Simulation summary

formula & case & method & remark & result \\
\hline
a free-standing (110) film of 8 cation layers cut from polar orthorhombic (Pca21) HfO2 & polar axis c, 1×2 cell, bare & r2SCAN+rVV10 & not checked against measurements & polar displacement at the film centre normalised to bulk, projected on the bulk polarisation direction 96 %; magnitude of the in-plane cation–anion polar displacement at the film center 0.277 Å; mid-film cation–anion polar displacement (out-of-plane magnitude) 0.000 Å \\
isolated slab with 5 metal-atom layers built from bulk ferroelectric Pca21 Hf$_{0.5}$Zr$_{0.5}$O$_{2}$ in the (111) orientation & polar axis c, Hf and Zr in alternate planes, with 3 H2O taken up on each face per 45 Å² cell & r2SCAN+rVV10 & not checked against measurements & polar displacement at the film centre normalised to bulk, projected on the bulk polarisation direction 75 %; magnitude of the in-plane cation–anion polar displacement at the film center 0.219 Å; cation off-centering with respect to the anion sublattice in the middle of the film, toward the positive face 0.060 Å \\
isolated slab with 8 metal-atom layers built from bulk ferroelectric Pca21 ZrO$_{2}$ in the (011) orientation & polar axis c, 1×2 cell, with 1 × (OH⁻ added on the positive face and H⁺ added on the negative face) per 76 Å² cell & r2SCAN+rVV10 & not checked against measurements & polar displacement at the film centre normalised to bulk, projected on the bulk polarisation direction 53 %; magnitude of the in-plane cation–anion polar displacement at the film center 0.091 Å; cation off-centering with respect to the anion sublattice in the middle of the film, toward the positive face 0.131 Å \\